DFT results

Compound	Space group	Method	Remark	Energy of formation [eV/atom]
tetragonal TaCuAl	I4mm	WC	-	-0.19
monoclinic KAgMgS₂	P2/c	PBEsol	-	-0.98
monoclinic Ba₄CoCuO₆	C2/m	LDA	doubtful: it includes the strain energy of another functional's geometry	-2.36
monoclinic Pb₃ZnSeTe₃	Cm	MACE-MPA-0 (machine-learned potential)	-	-0.41
orthorhombic Zr₃MoIr₂	Cmmm	MS2	doubtful: it includes the strain energy of another functional's geometry	-0.64
Sc2NbZn	P4/mmm	RPA@r2SCAN	-	-0.10
monoclinic La₂Y₃Ta₂O₁₂	C2/m	HSE06	-	-3.42
orthorhombic HfTaB₄	Pmmm	PBEsol	-	-0.91
tetragonal MnCo₂FeN	P4/mmm	r2SCAN+rVV10	-	-0.13
HgMn3STe3	Amm2	HSE06	not the ground state	-0.64
rhombohedral CdZn₄Se₂Te₃	R3m	SevenNet-l3i5 (machine-learned potential)	-	-0.55
rhombohedral LiFePb₂O₆	R3	optPBE-vdW	-	-1.37